Computed values

According to r²SCAN, an additional potassium atom in the amorphous Si3N4 matrix (Fermi level at mid-gap) (remark: not checked against measurements; a learned potential made the glass; the guest binds to a flaw of the glass in some cells) has a most stable charge state of 1 e.
At the harmonic transition-state theory on optB88-vdW//rev-vdW-DF2 level, the reaction AlF* → Al* + F* on W(110) (remark: the same calculation in rev-vdW-DF2 missed its lab check on barriers) shows a log10 of the forward rate constant in s⁻¹ (200 °C) of 0.5, a log10 of the forward rate constant in s⁻¹ (300 °C) of 2.5, a log10 of the forward rate constant in s⁻¹ (400 °C) of 4.0, a log10 of the backward rate constant in s⁻¹ (300 °C, per site at unit coverages) of 10.0 and a log10 of the reaction probability per collision from the gas (300 °C) of 0.0.